| crystal | symmetry | system | theory | workfunction [eV] |
|---|---|---|---|---|
| ordered InP$_{0.25}$As$_{0.75}$ | R$\bar{3}$m | (10$\bar{1}$0)-oriented surface, 3.4 Å thick film | PBEsol | 4.51 |
| intermetallic Nb$_2$Ru$_3$Al | P4/mmm | (1 1 0)-oriented surface, 8.8 Å thick film | PBEsol | 4.52 |
| calcium aluminum silicide CaAlSi | I4$_1$md | (1 0 0)-oriented surface, 6.3 Å thick film | r2SCAN | 3.77 |
| F2 O2 Rb1 | C2/m | (1 0 0)-oriented surface, 10.0 Å thick film | r2SCAN | 6.22 |